{"compound": "Mg4SeTe3", "space_group": "R3m", "system": "-1.6% biaxial strain in the (0001) plane", "method": "evGW0@r2SCAN", "calculated electronic band gap [eV]": 3.6}